{"formula": "In4Sc2O9", "sg": "P-3c1", "case": "(01-12) slab", "xc": "r²SCAN", "ionization energy [eV]": 6.01}